Simulation summary

organosilicate glass (SiCOH) with CH2 as a quarter of its bridges (modelled as Si32C16O48H32), one HCl molecule, at one cell's bottleneck, centred 1.45 Å from the nearest atom of the undisturbed glass, closest contact H to O 1.93 Å | PBE0-D3(BJ) on r²SCAN+rVV10 geometries (remark: not checked against measurements; the glass is a bond-switching model; what the saddle joins is unconfirmed; a lower path may be missing; the top is approximate, as no saddle converged) | activation energy for permeation, from the gas phase to the top of the easiest path through the glass 0.47 eV | diffusion barrier (highest point on the lowest-barrier path through the glass, relative to the lowest-energy site) 1.01 eV
CH2CHCH2O + O → CH2CHCHO + OH reaction with all species adsorbed on Rh(111) | rev-vdW-DF2 (remark: not checked against measurements) | Δ_rE for separately adsorbed species -0.40 eV
the aqueous oxidation of the Si-Si bond of SiH(OSiH3)2-SiH3 (a cluster model of silicon's native oxide) by HO2⁻, 3 further explicit waters, etchant at 1 mol/L, multistep oxidation | ωB97M-V/SMD//B3LYP-D4 (remark: this method missed its lab check) | electronic energy change on forming the reactant complex from the isolated reactants -27.3 kJ mol⁻¹ | electronic energy ΔE of the addition intermediate referenced to the free reactants -85.1 kJ mol⁻¹ | electronic energy of the second transition state relative to the separated reactants (Si-O forms, Si-Si breaks and O-O breaks) -40.6 kJ/mol | ΔE_elec of the product complex vs. separated reactants -622.7 kJ mol⁻¹
hexagonal BN, Va_{B}-H_{i} pair, at the measured lattice, charge 0, Cs symmetry, local vibrational mode: the only one, mainly a stretch of N-H | RPBE | vibrational frequency in the harmonic approximation 3279 cm-1
intermediate in the aqueous cleavage of the Si-O bond of Si(OSiH3)(OH)2-OSiH3 (a cluster model of SiO2) by water (helped by ethylenediamine), 3 further explicit waters, etchant at 1 mol/L, associative path; at this point: adduct | ωB97M-V/SMD//B3LYP-D4 | Wiberg index of the scissile Si–O bond to the leaving group 0.50 | central Si atomic charge (IAO) 1.84 e | leaving O atom charge (IAO) -1.02 e
Cl-terminated (-111) surface of monoclinic HfO2 with 9.2 Cl atoms per nm², ligand transfer Cl* + BBr3 → Br* + BClBr2, which hands Br to a top Hf atom (originally bonded to 4 O and 3 Cl), in-plane supercell area: 1.31 nm2 | r²SCAN+rVV10 (remark: includes the strain of a crowded layer) | Br-Hf separation at the saddle point (bond formed in the reaction) 2.92 Å | B-Cl separation at the saddle point (bond formed in the reaction) 1.86 Å | B-Br separation at the saddle point (bond broken in the reaction) 2.11 Å | r‡(Cl-Hf), shorter of two cleaved bonds 3.39 Å | Cl-Hf distance at the transition state, a bond that the reaction breaks, longer of two 3.87 Å | lower limit of the imaginary vibrational frequency at the transition state 30 cm-1
tetragonal O3PbTi, In_{Ti}, Δμ_i = 0 for all elements, relative to the elemental phases | rev-vdW-DF2 with HSE06 band edges (remark: not checked against measurements) | defect formation energy with E_F halfway between the VBM and CBM 5.14 eV | ground-state defect charge for E_F − E_V = E_g/2 -1 e
the reaction RuCp2(g) + 20 H2O(g) → Ru(s) + 10 CO2(g) + 25 H2(g) | rev-vdW-DF2 (remark: this method missed its lab check, putting depositions too far uphill) | reaction energy without zero-point or thermal corrections 7.86 eV | Gibbs free energy change at 200 °C for gaseous reactants and products each at 1 bar -3.49 eV | Gibbs free energy change at 300 °C for gaseous reactants and products each at 1 bar -4.95 eV | Gibbs free energy change at 400 °C for gaseous reactants and products each at 1 bar -6.48 eV
the aqueous equilibrium [MoO2(C6H4O2)(OH)(H2O)]⁻ ⇌ [MoO3(C6H4O2)]²⁻ + H2O + H⁺, ligand, in any protonation state: catecholate | DLPNO-CCSD(T)/CBS//B3LYP-D4 plus ωB97M-V/SMD solvation with no outer waters and a literature proton hydration energy (remark: the same calculation in ωB97M-V/SMD missed its lab check; the method's mean absolute error on like measurements is 4.4 log units) | −log₁₀ K_a (T = 25 °C) 7.9
amorphous In-Ga-Zn oxide (In:Ga:Zn = 1:1:4), O atom (bonded to 2 In, 1 Ga and 1 Zn at 1.83 to 2.55 Å), defect-free, quenched sample 3 | LAK on r²SCAN geometries (remark: such values missed their lab check; a learned potential made the glass) | ¹⁷O quadrupole coupling constant (C_Q) 2.97 MHz
gaseous IrS⁺, cation of: iridium monosulfide | ωB97M-V//ωB97X-D3(BJ) | ground-state spin multiplicity (2S + 1) 5
gaseous HfI3, name: hafnium triiodide | binary-encounter-Bethe (BEB) theory on Hartree-Fock orbitals with an ωB97M-V threshold (remark: not checked against measurements; Hartree-Fock's electronic state may differ from DFT's) | total ionisation cross section σ_ion for 8 eV electrons 0.0705 Å² | total ionisation cross section σ_ion for 10 eV electrons 0.358 Å² | total ionisation cross section σ_ion for 12 eV electrons 1.86 Å² | total ionisation cross section σ_ion for 15 eV electrons 6.01 Å² | total ionisation cross section σ_ion for 20 eV electrons 11.2 Å² | total ionisation cross section σ_ion for 30 eV electrons 16.7 Å²
In-Ga-Zn oxide (amorphous, 1:2:1 metal atomic ratio), O atom (neighbours Ga at 1.86 Å (which has 5 O), In at 2.24 Å (5 O), In at 2.26 Å (5 O), In at 2.36 Å (6 O); 2.53 Å from the defect) at an O vacancy holding one H (charge +1; as H on metal; the missing O was bonded to 1 In and 2 Ga; nearest metals Ga at 1.9 Å, In at 2.0 Å, Ga at 2.9 Å, In at 3.1 Å and Zn at 3.3 Å) | r2SCAN (remark: not checked against measurements; a learned potential made the glass; includes a lasting rearrangement of the glass; without the cell's charged background, about 0.2 eV higher per unit of positive charge; with the core hole its sign may differ) | initial-state contribution to the O 1s binding energy shift from the average over O atoms in the defect-free film 0.18 eV | ΔE_B(O 1s, initial state) with respect to the same site in the defect-free cell 0.44 eV
NZr (Fm-3m), Mo_{Zr} | RPBE on r²SCAN geometries (remark: not checked against measurements) | Mo impurity formation energy, referenced to bulk Mo and bulk Zr 3.06 eV
β-Si3N4(0001) with 6.0 F and 6.0 NH per nm², etch step (*N)2(*NH)SiF + HCl(g) → (*N)2SiClF···*NH2 (HCl adding across the Si-N back bond (to *NH)), 1.50 nm² cell | r²SCAN+rVV10 (remark: charges from the smooth valence density) | partial charge (Bader) on the reacting silicon at the transition state 3.12 e | partial charge (Bader) on the reacting nitrogen at the transition state -1.85 e | partial charge (Bader) on the reacting chlorine at the transition state -0.73 e | partial charge (Bader) on the reacting hydrogen at the transition state 0.54 e
gaseous CoCl2(NH2Me) | PBE0-D3(BJ) | E_BS(M_S = 1/2) − E(S = 3/2) 72.8 kJ mol⁻¹
NF3/Ge(100)-(2×1)-Cl (one Cl bonded to each dimer atom), non-dissociative adsorption, θ = 0.78 nm⁻² | HSE06-D3//r²SCAN+rVV10 (remark: not checked against measurements; at best metastable, as a reacted form is lower in r2SCAN+rVV10) | E_ads (negative for stable adsorption) -0.11 eV
In-Ga-Zn oxide (amorphous, 2:3:1 metal atomic ratio), In atom (bonded to 6 O; 3.40 Å from the defect) at an O vacancy (charge +2; the missing O was bonded to 1 In and 2 Ga; nearest metals In at 2.2 Å, Ga at 2.2 Å, Ga at 2.3 Å, In at 3.4 Å and Zn at 3.4 Å) | r2SCAN (remark: such values missed their lab check, which had only other elements; a learned potential made the glass) | QCC C_Q for In-115 -246 MHz | electric-field-gradient (EFG) asymmetry η 0.70
diamond cubic Si (Fd-3m), Se on Si's site next to a vacancy of Si, charge 0, spin 1, about C3v symmetry, nucleus: Si with 4 Si at 2.36 Å, 3.96 Å from the atom with the most spin, mean of 3 alike | PBEsol on HSE06 geometries (remark: the ground state is unsure) | Voronoi atomic spin population ρ 0.027 electrons
amorphous In-Zn mixed oxide with a molar In-to-Zn ratio of 1:1, O atom (bonded to 3 In and 1 Zn at 1.92 to 2.41 Å), no defects, quench #4 | r²SCAN with semicore states (remark: such values missed their lab check; a learned potential made the glass) | ¹⁷O quadrupole coupling constant (C_Q) 3.35 MHz
NbCl5 + SiH3 → NbCl4 + SiH3Cl reaction with all species adsorbed on Si-terminated NbSi2(10-12) | RPBE//rev-vdW-DF2 (remark: this method puts whole depositions too far uphill) | Δ_rE for separately adsorbed species -0.14 eV
In on Si's site with added H near the interface of HfO2/SiO2 on Si0.75Ge0.25(001) strained to Si, d = 3.0 Å into Si0.75Ge0.25, measured from interface 1 (SiO2 on the upper (001) face of Si0.75Ge0.25) | HISS (remark: one site in one model; not checked against measurements) | detachment energy of hydrogen as a free atom, with the charge state staying at 0 2.38 eV | binding energy (BE) relative to gas-phase atomic H (E_F − E_VBM = 0 in Si0.75Ge0.25, positive means bound) 2.38 eV | binding energy relative to an isolated H atom with the Fermi level at midgap of Si0.75Ge0.25 (positive = bound) 1.95 eV | H binding energy E_b (free-atom reference, positive if bound, E_F at the Si0.75Ge0.25 CBM) 1.37 eV
Ni2Si (Pnma), stoichiometric crystal | PBEsol + transition-state theory with r²SCAN vibrations (remark: the same calculation in r2SCAN missed its lab check on diffusion in compounds; a lower path may exist) | Arrhenius activation energy of the c-axis mass-transport diffusion coefficient of Si (not the tracer coefficient) at 300 °C 3.01 eV | log₁₀(D_c / cm² s⁻¹) for net Si transport at 100 °C (non-tracer) -42.8 | log₁₀(D_c / cm² s⁻¹) for net Si transport at 300 °C (non-tracer) -28.6 | log₁₀(D_c / cm² s⁻¹) for net Si transport at 400 °C (non-tracer) -24.6
additional indium atom in the amorphous SiO2 matrix, +1 charge state, Fermi level at the middle of the gap, averaged over supercells using the most stable site in each | r2SCAN (remark: not checked against measurements; a learned potential made the glass) | solution energy with respect to elemental bulk In 0.44 eV | dissolution energy with respect to a free In atom -1.96 eV
reaction of Sn(OH)3(OSn(OH)3) with HBr in water to yield SnBr(OH)3 and Sn(OH)4, 1 M undissociated species in pure water, implicit solvent only | ωB97M-V/C-PCM//B3LYP-D4 (remark: checked against only a few measurements) | reaction Gibbs energy Δ_rG at 25 °C -72.2 kJ mol⁻¹
borophosphosilicate glass (BPSG) with 3 B and 2 P atoms per 14 Si atoms (Si28B6P4O75 cell), reaction Si-O + H2O → Si-OH + H-O of one molecule with one Si-O bond, for cleavage of one 1.62 Å bond selected for a low transition-state energy, where the attacked Si has 4 O neighbors and the departing O has 2 Si neighbors, with an Si–O–Si angle of 133° | r²SCAN+rVV10 (remark: not checked against measurements; the glass is a bond-switching model) | encounter complex energy relative to the infinitely separated molecule and glass -0.98 eV
loss of one H atom from adsorbed CH3N(C)CH2CH2N(CH2)CH3 to the Al/Co-terminated CoAl(110) surface, leaving CH3N(C)CH2CH2N(CH)CH3* and H* | rev-vdW-DF2 | transition-state C–H bond length for the bond being broken 1.64 Å | absolute value of the transition-state imaginary frequency, frozen slab 756 cm-1 | net atomic Bader charges summed over the adsorbate in the transition state -1.30 e | E_ZPE(TS) − E_ZPE(IS) -0.11 eV
Zr7P4 (C2/m), r2SCAN structure, axes b < c < a | HSE06 + Boltzmann transport with a constant relaxation time (remark: the same calculation in r2SCAN missed its lab check on Hall coefficients for a constant mean free path; the mean Hall coefficient's sign depends on the scattering that is assumed; so anisotropic that a polycrystal's value can lie far from the mean) | ordinary R_H at 295 K (low-field limit, directional average, negative if electron-like) 4.71 ×10⁻¹⁰ m³/C
α-Al2O3(0001) (hydroxylated, bridging OH: 15.3 nm⁻²), band of the bend of OH bonded to two Al (the 2nd highest in wavenumber of 3 such; 2 modes per cell) at the reacting site after the step O-H* + SiMe3(NMe2) → O-SiMe3* + HNMe2, slab model with a cell area of 1.4 nm² | r²SCAN+rVV10 (remark: such values missed their lab check in r2SCAN+rVV10; the product may have lower forms; less sure, as it couples to atoms that were held) | ω_harm (intensity-weighted mean) 830 cm-1 | harmonic wavenumber after deuteration (H → D) 657 cm-1
aqueous cleavage of the Ge-Ge bond of Ge(OH)2-Ge on an edge of a ten-atom cage cut from germanium and capped with H, as on a (100) face (a cluster model of germanium) by HF, 3 extra explicit H2O, [etchant] = 1 M, associative pathway | ωB97M-V/C-PCM//B3LYP-D4 (remark: this method missed its lab check; ωB97M-V's barriers for Ge and SiGe are far above those from measured etch rates) | Gibbs free energy barrier at 25 °C (largest rise from the reactants or any preceding minimum) 127.9 kJ mol⁻¹ | log10 of the reaction rate per bond in 1/s from the Eyring equation at 25 °C with 1 M etchant -9.6
zinc-blende GeSi, W_{i}, alloy with ordered site occupancy, spin-only moment 1 μ_B at charge state +1, 0 μ_B at charge state 0 | HSE06 (remark: such values missed their lab check) | FWHM at 0 K of the luminescence from electron capture by a centre of charge +1 0.09 eV | emission FWHM at 0 K for hole capture in charge state 0 0.10 eV
polar o-HfO2 co-doped on the cation sublattice with Y (6.25%) and Ta (6.25%), one Hf28Y2Ta2O64 quasi-random supercell as a single-domain (001) film, equibiaxial strain of -2%, Voigt axes set with 1 on the long axis and 3 on the polarization vector counted from the fluorite structure | r²SCAN+rVV10 (remark: not checked against measurements) | C44 99 GPa | C55 108 GPa | C66 156 GPa